Formula; Space group; Theory; V/N [Å³ per atom]
Zn₃Ba₂Se; R3̄m, No. 166; r²SCAN+rVV10; 30.5
CdZn(SCN)4; C2; r2SCAN meta-GGA; 21.0
K3Na2ThP3; C2/m; r²SCAN+rVV10; 30.3
Ba4N2BrF; R-3m; r²SCAN+rVV10; 25.5